Crystal, Symmetry, System, Functional, Remark, Overall reaction energy per removed atom [eV]
(100) face of β-ZrF₄, -, "reaction Zr* + 4 F* + 3 Al(CH3)3(g) → Zr vacancy + ZrF(CH3)3(g) + 3 AlF(CH3)2(g) at a top Zr atom (originally bonded to 6 F), surface unit cell of 1.54 nm²", rev-vdW-DF2//r2SCAN+rVV10, r2SCAN+rVV10 missed its lab check on which materials etch, 3.55
amorphous AlF3, -, "reaction Al* + 3 F* + Hhfac(g) → Al vacancy + AlF2(hfac)(g) + HF(g) at a top Al atom (originally bonded to 5 F), 1.39 nm² cell", RPBE//r2SCAN+rVV10, r2SCAN+rVV10 missed its lab check on which materials etch; one site of one small amorphous model, 1.78
amorphous HfO2 with 6.7 F per nm², -, "reaction Hf* + 4 F* + 4 Si(CH3)3(OCH3)(g) → Hf vacancy + Hf(OCH3)4(g) + 4 SiF(CH3)3(g) at a top Hf atom (originally bonded to 5 F and 1 O), 1.19 nm² cell", ωB97M-V//r2SCAN+rVV10, "r2SCAN+rVV10 missed its lab check on which materials etch; one patch of a glass that a learned potential made; the surface is metastable, as it has a lower form", 4.20
bulk solid phase of GaF₃, R-3c, etch reaction GaF3(s) + 3 CH4(g) → Ga(CH3)3(g) + 3 HF(g), RPBE//r2SCAN+rVV10, only r2SCAN+rVV10 has a lab check's verdict, 4.01
(100) HfF₄ surface, -, "reaction Hf* + 4 F* + THF(g) → Hf vacancy + HfF4(THF)(g) at a top Hf atom (originally bonded to 6 F), surface unit cell of 1.52 nm²", RPBE//r2SCAN+rVV10, not checked against measurements, 0.29
"surface-fluorinated α-Al₂O₃(0001), 10.2 F nm⁻²", -, "reaction Al* + 3 F* + SiH4(g) → Al vacancy + AlHF2(g) + SiH3F(g) at a top Al atom (originally bonded to 3 F and 3 O), surface: rebuilt, cell area: 1.37 nm²", r2SCAN+rVV10, "this method missed its lab check on which materials etch; the starting site has a lower form; the surface has many rebuilt forms, and lower ones may exist", 5.19
amorphous ZrF₄, -, "reaction Zr* + 4 F* + 2 Al(CH3)3(g) → Zr vacancy + ZrF2(CH3)2(g) + 2 AlF(CH3)2(g) at a top Zr atom (originally bonded to 6 F), surface unit cell of 1.39 nm²", rev-vdW-DF2//r2SCAN+rVV10, r2SCAN+rVV10 missed its lab check on which materials etch; one site of one small amorphous model, 2.96
bulk solid phase of CoCl₂, R-3m, etch reaction CoCl2(s) + 2 PEt3(g) → CoCl2(PEt3)2(g), ωB97M-V//r2SCAN+rVV10, only r2SCAN+rVV10 has a lab check's verdict; another spin state is close in energy, -0.46
bulk solid phase of ZnF₂, P42/mnm, etch reaction ZnF2(s) + CH4(g) → ZnF(CH3)(g) + HF(g), r2SCAN+rVV10, -, 3.47
clean bixbyite In₂O₃(111), -, "reaction In* + 3 HCl(g) + 2 CO(g) → In vacancy holding 3 H + InCl3(CO)2(g) at a top In atom (originally bonded to 5 O), surface unit cell of 1.78 nm²", rev-vdW-DF2//r2SCAN+rVV10, not checked against measurements, -1.82
(100) facet of δ-ZnCl₂, -, "reaction Zn* + 2 Cl* + CH4(g) → Zn vacancy + ZnCl(CH3)(g) + HCl(g) at a top Zn atom (originally bonded to 4 Cl), surface unit cell of 1.82 nm²", HSE06-D3(BJ)//r2SCAN+rVV10, r2SCAN+rVV10 missed its lab check on which materials etch, 3.98
bulk solid phase of BaF₂, Fm-3m, etch reaction BaF2(s) + 2 PEt3(g) → BaF2(PEt3)2(g), HSE06-D3(BJ)//r2SCAN+rVV10, only r2SCAN+rVV10 has a lab check's verdict, 2.64
(101̄4) NiCl₂ surface, -, "reaction Ni* + 2 Cl* + 2 NMe3(g) → Ni vacancy + NiCl2(NMe3)2(g) at a top Ni atom (originally bonded to 5 Cl), surface unit cell of 1.44 nm²", rev-vdW-DF2//r2SCAN+rVV10, not checked against measurements, 0.60
ScF3(100) at its fivefold site, -, "reaction Sc* + 3 F* + 2 H(Me2amd)(g) → Sc vacancy + ScF(Me2amd)2(g) + 2 HF(g) (Me2amd = N,N'-dimethylacetamidinate) at a top Sc atom (originally bonded to 5 F), 1.62 nm² cell", ωB97M-V//r2SCAN+rVV10, r2SCAN+rVV10 missed its lab check on which materials etch; the vacancy's form may be peculiar to r2SCAN+rVV10, 5.82